First-principles data

InGaSe₃ [Cmc2₁] | r2SCAN+D3(BJ) | lattice constant a: 3.929 Å | lattice constant b: 20.23 Å | lattice constant c: 6.446 Å | density: 5.464 g/cm³ | mean distance to the nearest neighbour: 2.458 Å | mean spacing of the layers: 10.12 Å